First-principles data

Formula & Case & Functional & Remark & O 1s XPS binding energy shift (initial-state approximation) referenced to the mean of all O sites in the defect-free film [eV] & Initial-state O 1s core-level binding energy shift relative to the same atom in the defect-free structure [eV] \\
\hline
amorphous InGaZnO4 of low density (5.24 g/cm³) & O atom (bonded to 1 In, 1 Ga and 1 Zn; 3.90 Å from the defect) at interstitial H (charge +1; as a hydroxyl; nearest metals In at 2.8 Å, Zn at 2.9 Å, In at 3.0 Å, Zn at 3.0 Å and In at 3.1 Å) & r2SCAN & not checked against measurements; a learned potential made the glass; includes a lasting rearrangement of the glass; without the cell's charged background, about 0.2 eV higher per unit of positive charge; with the core hole its sign may differ & 0.38 & 0.38 \\